DFT-r2SCAN gives neutral C at an interstitial site in Ba8IrO2 (P-1) (33 atoms/cell) a density of states within about 0.4 eV of the Fermi level of 0.858 states/eV per atom.
DFT (LDA) gives Ba substituting for Sr in Sr2CoPdN (P4/mmm) (1 in 12) a density of states within about 0.4 eV of the Fermi level of 0.499 states/eV per atom.